1. alpha-cristobalite SiO2 (101) surface, single silanol coverage 4.9 /nm², reaction O-La(iPrCp)2* + O3 → O-La(iPrCp)(iPrCpO3)* (oxidant's insertion; following O-H* + La(iPrCp)3 → O-La(iPrCp)2* + iPrCpH; the grafted La is bonded to two O and two OH of the surface), surface cell area 1.63 nm²: r2SCAN+rVV10 (remark: the reference surface relaxed to a lower form) zero-point vibrational energy (ZPVE) correction to the TS energy, relative to the separated reactants 0.03 eV
2. CH3CH2OH(ads) → CH3CHOH(ads) + H(ads) on Ru(0001) at a F precoverage of 11.8 nm⁻², 1.02 nm² surface supercell: optB88-vdW//rev-vdW-DF2 (remark: not checked against measurements; includes a transfer of charge that depends on the cell, and is probably overstated) energy change of the surface reaction, each species adsorbed on its own 0.43 eV
3. tungsten silicide WSi2 (space group No. 139), Be_i defect: optB86b-vdW on r2SCAN geometries (remark: not checked against measurements; may not be converged with the cell's size) solution energy of Be relative to bulk Be 2.38 eV
4. the reaction SiH3Cl* → SiH3* + Cl* on Ni/Si-terminated NiSi(111) precovered with 1.9 Me-amd per nm², 1.54 nm² cell, Me-amd: N,N'-dimethylacetamidinate: r2SCAN+rVV10//rev-vdW-DF2 (remark: the same calculation in rev-vdW-DF2 missed its lab check on clean surfaces' barriers; the layer rearranges into a higher form than its reference, and a lower one may exist; the saddle has no imaginary mode on a rigid slab; the search may have missed a lower arrangement of the layer; a lower path, on which other bonds change too, may exist; the barrier may be too low, as DFT didn't follow the whole path; getting through the layer probably has a higher barrier) transition-state energy relative to the separately adsorbed products 1.23 eV
5. monoclinic ZrO2, Ta_Zr-Ga_Zr complex, charge +1, spin 1/2, about C1 symmetry, nucleus: O with 3 Zr at 2.04 to 2.19 Å, 2.74 Å from the atom with the most spin: r2SCAN on HSE06 geometries (remark: a lower, rearranged state exists) integrated spin magnetization in the atom's Voronoi volume 0.065 electrons
6. 2H-AlN, Zr_Al-Zn_Al complex, charge -1, spin 1/2, about Cs symmetry, nucleus: Zn with 4 N at 1.99 to 2.06 Å, part of the defect, 2.87 Å from the atom with the most spin: HSE06 (remark: the isotropic part lacks core polarization) isotropic part of the zinc-67 hyperfine coupling -1.17 MHz, ⁶⁷Zn anisotropic hyperfine constant b (A∥ = a + 2b) -0.81 MHz
7. amorphous ZnSnO3, reaction Zn-O + HCl → Zn-Cl + H-O of one molecule with one Zn-O bond, lowest found in a search over such bonds: r2SCAN+rVV10 (remark: this method missed its lab check on reaction energies; a learned potential made the glass; the search is unsure in glasses with a metal; includes a lasting rearrangement of the glass) Δ_rE relative to the infinitely separated molecule and glass, negative if exoergic -0.62 eV
8. amorphous oxide with a metal composition of In:Ga:Zn = 1:4:1, Ga atom (bonded to 4 O; 3.96 Å from the defect) at an O vacancy (charge 0; the missing O was bonded to 3 In and 1 Ga; nearest metals Ga at 1.6 Å, In at 1.8 Å, In at 2.6 Å, In at 2.7 Å and Ga at 3.2 Å): HSE06 on r2SCAN geometries (remark: such values missed their lab check; a learned potential made the glass) ⁷¹Ga NMR quadrupolar coupling parameter C_Q 27.5 MHz